Simulation summary

formula, case, theory, remark, "lowest removal energy found among the sites, with any ligands supplied by the surface [eV]"
"initially bare Si(100), with buckled dimers (p(2×2)), after adsorbing 13.5 Br per nm²", "removal of one surface atom as SiBr4(g), 1.18 nm² cell", RPBE//r2SCAN+rVV10, "not checked against measurements; a rebuilt layer, which a real surface needn't reach; an upper bound", -0.49
"hydroxylated wurtzite ZnO(0001) with 5.6 bridging OH per nm², after replacing 1.8 OH per nm² by F", "removal of one surface atom as ZnF2(g), cell area 1.08 nm²", RPBE//r2SCAN+rVV10, not checked against measurements; an upper bound; the polar slab has an unscreened field, 2.89
"Mo(110) precovered with 0.5 ML O in threefold hollow sites (2×1), with 21.5 F/nm² then adsorbed", "removal of one surface atom as MoO2F2(g), cell area 1.12 nm²", r2SCAN+rVV10, "not checked against measurements; a rebuilt layer, which a real surface needn't reach; an upper bound", 5.53
reconstructed clean β-Ga2O3(010) surface after adsorption of 7.3 HF molecules per nm², "removal of one surface atom as H2O(g), cell area 1.37 nm²", HSE06//r2SCAN+rVV10, "not checked against measurements; a rebuilt layer, which a real surface needn't reach; an upper bound", 1.32
"AlN(10-10), with one F on each top Al and one H on each top N, after adsorbing 6.5 HF per nm²", "removal of one surface atom as AlF3(g), cell area 0.93 nm²", HSE06//r2SCAN+rVV10, "not checked against measurements; a rebuilt layer, which a real surface needn't reach; an upper bound", 2.68
"initially bare amorphous InGaZnO4, after adsorbing 1.7 HBr per nm²", "removal of one surface atom as H2O(g), 1.16 nm² cell", RPBE//r2SCAN+rVV10, "not checked against measurements; a rebuilt layer, which a real surface needn't reach; an upper bound; one patch of a glass that a learned potential made", 1.57
Cu(111) + 9.1 Br/nm² (adsorbed on the bare surface), "removal of one surface atom as CuBr(g), cell area 0.66 nm²", r2SCAN+rVV10, "not checked against measurements; a rebuilt layer, which a real surface needn't reach; an upper bound", 2.01
"HF-adsorbed bixbyite Y2O3(111) (3.1 HF/nm², initially bare)", "removal of one surface atom as H2O(g), cell area 1.94 nm²", rev-vdW-DF2//r2SCAN+rVV10, not checked against measurements; an upper bound, 1.47
pristine monoclinic HfO2(-111) slab after swapping 1.5 O atoms per nm² for 2 Cl atoms each, "removal of one surface atom as HfCl4(g), cell area 1.31 nm²", r2SCAN+rVV10, not checked against measurements; an upper bound, 8.56
"initially bare Si0.5Ge0.5(100), with buckled dimers (p(2×2)), after adsorbing 8.2 Br per nm²", "removal of one surface atom as GeBr4(g), cell area 1.23 nm²", r2SCAN+rVV10, "not checked against measurements; a rebuilt layer, which a real surface needn't reach; an upper bound; one random arrangement of the alloy", 3.32
"rearranged form of amorphous Al2O3 with OH, after replacing 3.6 OH per nm² by F", "removal of one surface atom as AlF3(g), 1.11 nm² cell", HSE06//r2SCAN+rVV10, "not checked against measurements; a rebuilt layer, which a real surface needn't reach; an upper bound; one patch of a glass that a learned potential made", 3.96
"Ge(100)-p(2×2) + 9.4 F/nm², adsorbed on the bare buckled-dimer surface", "removal of one surface atom as GeF(g), cell area 1.28 nm²", rev-vdW-DF2//r2SCAN+rVV10, "not checked against measurements; a rebuilt layer, which a real surface needn't reach; an upper bound", 3.10
originally pristine α-quartz SiO2(0001) siloxane surface that has adsorbed 2.8 HF per square nanometer, "removal of one surface atom as H2O(g), cell area 1.44 nm²", HSE06//r2SCAN+rVV10, "not checked against measurements; a rebuilt layer, which a real surface needn't reach; an upper bound", 1.65
"hydroxylated (001) surface of anatase TiO2, carrying 4.7 terminal OH per nm², with 6.2 HF per nm² adsorbed", "removal of one surface atom as TiF4(g), cell area 1.28 nm²", RPBE//r2SCAN+rVV10, "not checked against measurements; a rebuilt layer, which a real surface needn't reach; an upper bound", 1.11
Ru(0001) + 4.0 O/nm² (adsorbed on the bare surface), "removal of one surface atom as RuO3(g), cell area 0.76 nm²", RPBE//r2SCAN+rVV10, not checked against measurements; an upper bound, 7.72
Al(110) + 2.2 N/nm² (adsorbed on the bare surface), "removal of one surface atom as Al(g), cell area 0.90 nm²", rev-vdW-DF2//r2SCAN+rVV10, "not checked against measurements; a rebuilt layer, which a real surface needn't reach; an upper bound", 3.51
"initially bare InP(110), after adsorbing 2.0 HF per nm²", "removal of one surface atom as In(g), 1.47 nm² cell", HSE06//r2SCAN+rVV10, "not checked against measurements; a rebuilt layer, which a real surface needn't reach; an upper bound", 4.55
"GaN(0001) surface with 3/4 ML OH and 1/4 ML H2O atop Ga, after substitution of Br for 2.9 OH per nm²", "removal of one surface atom as GaBr3(g), cell area 1.05 nm²", RPBE//r2SCAN+rVV10, "not checked against measurements; a rebuilt layer, which a real surface needn't reach; an upper bound; the polar slab has an unscreened field; the starting surface has a lower form", 3.08
pristine monoclinic ZrO2(-111) slab after swapping 3.0 O atoms per nm² for 2 Cl atoms each, "removal of one surface atom as ZrCl4(g), cell area 1.33 nm²", r2SCAN+rVV10, not checked against measurements; an upper bound, 6.08
"HBr-adsorbed bixbyite In2O3(111) (5.1 HBr/nm², initially bare)", "removal of one surface atom as H2O(g), cell area 1.78 nm²", RPBE//r2SCAN+rVV10, "not checked against measurements; a rebuilt layer, which a real surface needn't reach; an upper bound", 0.48
fluorinated rutile SnO2(110) surface (4.7 terminal and 4.7 bridging F per nm²) after adsorption of 3.1 HF per nm², "removal of one surface atom as H2O(g), cell area 1.29 nm²", HSE06//r2SCAN+rVV10, "not checked against measurements; a rebuilt layer, which a real surface needn't reach; an upper bound; sensitive to the slab's thickness", 1.99